(112̄0)-oriented HgIn₄P₄S surface (space group R3m, rhombohedral), 4.2-Å-thick slab / DFT-r2SCAN / valence band maximum below the vacuum level: 5.71 eV
(112̄0)-oriented AcTlSe₂ surface (space group R3̄m, rhombohedral), 9.0-Å-thick slab / DFT-PBEsol / valence band maximum below the vacuum level: 4.22 eV
Sn₂SSe (space group Pmc2₁, orthorhombic), 2D sheet, 1 monolayer / r2SCAN+rVV10 / valence band maximum below the vacuum level: 4.77 eV
(010)-oriented In₂Ga₃N₃As₂ surface (space group Cm, monoclinic), 5.4-Å-thick slab / DFT-HSE06 / valence band maximum below the vacuum level: 5.60 eV
(112̄0)-oriented CsPbTlBr₆ surface (space group P312, trigonal), 3.8-Å-thick slab / HSEsol+SOC / valence band maximum below the vacuum level: 7.04 eV
indium monotelluride (space group R3̄m, rhombohedral), 2D sheet, 3 ML / r2SCAN+D3(BJ) / valence band maximum below the vacuum level: 5.11 eV
(112̄0)-oriented ScIn₂N₃ surface (space group P3m1, trigonal), 3.5-Å-thick slab / DFT-PBEsol / valence band maximum below the vacuum level: 4.52 eV
Pb3Sn2Se2Te3 (space group C2/m), (100) surface, 6.4 Å film / DFT-HSE06 / valence band maximum below the vacuum level: 4.66 eV
InSbSeTe₂, neutral missing Se atom in a sheet, 35-atom host supercell / PBEsol+D3 (remark: doubtful) / valence band maximum below the vacuum level: 5.00 eV
(110)-oriented half-Heusler lithium zinc arsenide surface (space group F4̄3m, cubic), 16.6-Å-thick slab / HISS+SOC / valence band maximum below the vacuum level: 4.54 eV
PbSe (space group P63/mmc), (10-10) surface, 10.9 Å film / DFT-r2SCAN / valence band maximum below the vacuum level: 4.73 eV
AuAsTe (space group Pca2₁, orthorhombic), 2D sheet, 1 monolayer / HISS / valence band maximum below the vacuum level: 5.23 eV
Hf2Zr3Se7Te3 (space group Cm), sheet, 2 layers / HSE06+D3(BJ) / valence band maximum below the vacuum level: 5.26 eV
(112̄0)-oriented CsClF₆ surface (space group R3̄, rhombohedral), 3.9-Å-thick slab / DFT-PBEsol / valence band maximum below the vacuum level: 7.83 eV
boron monoselenide (space group P3̄m1, trigonal), 2D sheet, 2 ML / rVV10 / valence band maximum below the vacuum level: 5.41 eV
(100)-oriented Cs₂PbCl₂At₂ surface (space group I4/mmm, tetragonal), 8.5-Å-thick slab / HSEsol / valence band maximum below the vacuum level: 5.53 eV
RbGeF2Cl (space group P21/m), (010) surface, 9.0 Å film / vdW-DF-C09 / valence band maximum below the vacuum level: 5.75 eV
(010)-oriented Ag₂Cr₂SnS₆ surface (space group C2/m, monoclinic), 10.7-Å-thick slab / DFT-r2SCAN / valence band maximum below the vacuum level: 5.77 eV
(100)-oriented SnGeTe₂ surface (space group Fdd2, orthorhombic), 19.4-Å-thick slab / DFT-HSE06 / valence band maximum below the vacuum level: 4.68 eV
C₂N₂H₅Cl (space group Cmc2₁, orthorhombic), 2D sheet, 1 monolayer / rev-vdW-DF2 (remark: doubtful) / valence band maximum below the vacuum level: 7.35 eV
Sr₂Zn₃O₅, (010)-oriented slab, thickness t ≈ 8 Å (ordered-cell indices) / DFT (LDA) / valence band maximum below the vacuum level: 4.76 eV
P₂WO₈, N on the P site in a sheet, sublattice concentration 1/6 / DFT-HSE06 (remark: doubtful) / valence band maximum below the vacuum level: 11.00 eV
BaMgS₂, (001)-oriented slab, ~9 Å thick, indexed on the ordered crystal's axes, outermost Ba replaced by Pb / DFT (LDA) / valence band maximum below the vacuum level: 5.66 eV
(110)-oriented chalcopyrite InGaSb₂ surface, 8.9-Å-thick slab / WC / valence band maximum below the vacuum level: 4.49 eV